calcium chloride (CaCl2), (101)-oriented slab, thickness of about 14 Å, with substitution of the outermost Cl by Br / r²SCAN / ionization energy 7.21 eV
Mo2SSe2Te, sheet / r²SCAN (remark: doubtful) / ionization energy 5.09 eV
(010) MgAg2SiSSe3 surface in Cm, slab thickness = 16.2 Å / r²SCAN / ionization energy 5.95 eV
Sb2SSeTe, V_Se (q = 0) in a sheet, 20-atom supercell / TASK (remark: doubtful) / ionization energy 4.72 eV
(100) cristobalite-type germania surface in P4_12_12, slab thickness = 5.0 Å / PBEsol / ionization energy 8.42 eV
(11-20) CuGeAsS surface in R3m, slab thickness = 9.6 Å / HSE06 / ionization energy 5.44 eV
(11-20) NaCd4P3 surface in R-3m, slab thickness = 8.6 Å / r²SCAN / ionization energy 4.76 eV
(001) PdSnS surface in P2_13, slab thickness = 9.2 Å / HSE06 / ionization energy 5.24 eV
(001) Ca2MoN3 surface in P-1, slab thickness = 11.8 Å / r²SCAN / ionization energy 4.37 eV
(010) PbBrI surface in Pnma, slab thickness = 11.2 Å / rMS-RPBEl / ionization energy 6.53 eV
Hg2ZnS3 in Cmc21, (010) surface, 7.0 Å film / PBEsol / ionization energy 5.65 eV
(110) Sr2PtH6 surface in Cmce, slab thickness = 5.1 Å / vdW-DF-cx / ionization energy 4.31 eV
Sb2STe2 in P2/m, two-dimensional (2D) nanosheet, 1 ML / r2SCAN+D3(BJ) / ionization energy 5.25 eV
(11-20) ordered Mg0.5Cd0.5S surface in R3m, slab thickness = 4.1 Å / PBEsol / ionization energy 6.29 eV
strontium disulfide (SrS2) in C2/c, (010) surface, slab thickness = 9.0 Å / PBEsol / ionization energy 4.49 eV
strontium arsenide (Sr3As2) in Immm, (010) surface, slab thickness = 11.9 Å / HSE06 / ionization energy 3.32 eV
(110) SrScCuSeTe2 surface in Cmcm, slab thickness = 4.0 Å / r²SCAN / ionization energy 4.87 eV
Cd3HgS4 in Pmn21, (110) surface, 10.8 Å film / HSEsol / ionization energy 6.51 eV
(100) Al6PAs5 surface in C2, slab thickness = 12.0 Å / HISS / ionization energy 6.20 eV
(001) CsAlSe2 surface in C2/c, slab thickness = 16.6 Å / HSE06 / ionization energy 5.72 eV
SnGeBi4Te8 in P2/m, two-dimensional (2D) nanosheet, 1 ML / LDA / ionization energy 5.11 eV
(100) LiSbS surface in P2_1/m, slab thickness = 8.8 Å / LDA / ionization energy 4.86 eV
(11-20) BaPtTeO6 surface in P312, slab thickness = 5.3 Å / r2SCAN+rVV10 (remark: doubtful: the cells may differ in a second way, such as a distortion that only some of them made, so their differences needn't come from the stated change) / ionization energy 6.14 eV
ordered W0.4Mo0.6Se2, two-dimensional (2D) nanosheet / HISS / ionization energy 5.77 eV